Simulation summary

ordered ReS₁.₅Se₀.₅ in P3m1, no. 156; PBE+D3(BJ); volume: 17.3 Å³/atom
SnCSi₂O₈ in C2, no. 5; GGA-PBE (remark: doubtful); hole mass (harmonic mean over directions): 3.634 m_e
BaSrZr2O6 in P4/mmm, +2% biaxial strain in the (001) plane; rigid-ion Morse (force field); volume: 15.1 Å³/atom
Cs₄MnAs₂Cl₁₂ in R3̄m, no. 166, -1.5% strain applied along the [11̄00] axis; PET-OMat-S+D3(BJ) (machine-learned potential); volume: 29.1 Å³/atom
Hg₂Be₃S₂Se₃ in R3m, no. 160; r2SCAN meta-GGA (remark: doubtful: it includes the strain energy of another functional's geometry); formation energy: -0.57 eV/atom
Hf₂ZrTi₂S₁₀ (hafnium zirconium titanium sulfide), nanosheet; HSE06 hybrid DFT; ionization potential: 6.61 eV
Mn2P in P-62m; GGA-PBEsol; density: 7.002 g/cm³; mean distance to the nearest neighbour: 2.293 Å; lattice constant a: 6.001 Å; lattice constant c: 3.213 Å; mean distance from the Mn site to its first shell of neighbours: 2.464 Å [lab value: density = 6.32 g/cm³ (Fe2P type), a = 6.09 Å (Fe2P type (C22), X-ray diffraction)]
PbSiP₂ in R3m, no. 160; PBE+D3 (remark: doubtful: it includes the strain energy of another functional's geometry); formation energy: 0.04 eV/atom